Task: estimate the HSE06 result for molybdenum replacing rhenium (7-fold site) in ReI3 (rhenium iodide) (P2_1/m) (1-in-6 replacement) (remark: doubtful).
Answer: calculated largest energy gap near the Fermi level 0.794 eV

Q: What does PBEsol give for a (110) surface slab of LiCaCoH6 (lithium calcium cobalt hydride) (thickness ≈ 9 Å, F substituted for the outermost H)?
A: The vertical distance between the top and bottom atoms is 9.380 Å and the distance from a substituted site to the nearest host atom in the film is 1.882 Å.